DFT results

Within r2SCAN+rVV10, tetrakis(dimethylamido)hafnium adsorbed on a full inhibitor layer of butanal (bound by butanal → C4H7O* + ½ H2; 4.0 per nm²), less one molecule per cell, on bare tungsten(110) (1.48 nm² surface unit cell) (remark: not checked against measurements) is found to have an E_ads of the molecule (negative = bound) of -1.18 eV.
Within ωB97M-V//r2SCAN+rVV10, tetrakis(tert-butoxo)hafnium adsorbed on a full inhibitor layer of acetylacetone (enol) (bound by Hacac + OH* → C5H7O2* + H2O; 3.3 per nm²), less one molecule per cell, on amorphous HfO2 with 6.7 OH per nm² (1.19 nm² cell) (remark: not checked against measurements; crowded by its periodic images; one patch of a glass that a learned potential made) is found to have an E_ads of the molecule (negative = bound) of -1.06 eV.